Computed values

We ran r2SCAN on Sn2GeC9 (space group P3m1) and found that its minimum optical phonon frequency ω_min at the Γ point (imaginary modes negative) is -76.74 cm^-1.
When trigonal Sc3As2S (space group P-3m1) is calculated with HSE12, the minimum optical phonon frequency ω_min at the Γ point (imaginary modes negative) is 120.8 cm^-1.
When 4H-SiC (+1.5% shear strain between [0001] and [1-100]) is calculated with LDA, the minimum optical phonon frequency ω_min at the Γ point (imaginary modes negative) is 190.9 cm^-1.
We ran r2SCAN on orthorhombic PbGe3Si (space group Imm2) (-3% uniaxial strain along [010]) and found that its minimum optical phonon frequency ω_min at the Γ point (imaginary modes negative) is 31.59 cm^-1.
When orthorhombic Sr2CdAsSb (space group Cmc2_1) (+1.5% biaxial strain in the (010) plane) is calculated with r2SCAN, the minimum optical phonon frequency ω_min at the Γ point (imaginary modes negative) is 50.31 cm^-1.
When rhombohedral Cs2AgCl (space group R3m) is calculated with PBEsol, the minimum optical phonon frequency ω_min at the Γ point (imaginary modes negative) is 41.67 cm^-1, the average high-frequency dielectric constant is 3.791 and the mean long-wavelength refractive index is 1.947.
When tetragonal VRh2Ni (space group P4/mmm) (on the lattice of TiRh2Ni) is calculated with SevenNet-l3i5 (machine-learned potential), the minimum optical phonon frequency ω_min at the Γ point (imaginary modes negative) is 18.10 cm^-1.
When rhombohedral V2C (space group R-3m) is calculated with PET-OMAD-S (machine-learned potential), the minimum optical phonon frequency ω_min at the Γ point (imaginary modes negative) is 282.7 cm^-1.